Computed values

- H in a dilute Mo–Sc alloy (150 ppm Sc) at 95 °C: PBE migration barrier 0.119 eV, trap-site binding energy 0.265 eV
- D in Rh–1000 ppm Ir at 175 °C: PBE migration barrier 0.457 eV, trap-site binding energy -0.0123 eV